TiVB2 (Amm2), 1 + 1 superlattice by PET-OMAD-S (machine-learned potential) => Debye temperature derived from elastic moduli 921.7 K
CrHfCN (Pmma), 2 + 2 superlattice by HSEsol => magnetization M 0.68 μ_B/atom
SnGeSi6 (P2221), 2 + 2 superlattice by DFT-PBEsol => conduction-band effective mass 0.27 m_0
V<sub>4</sub>AlInC<sub>2</sub> (vanadium aluminum indium carbide) (P-6m2, #187), m/n superlattice, m = 1, n = 1 by DFT-PBEsol => volume per atom 12.4 Å³ per atom